Task: estimate the r²SCAN result for tetragonal Ba2ZrTiN4 [I-4, no. 82] (in the unit cell of Ba2HfZrN4).
Answer: theoretical minimum direct band gap 2.462 eV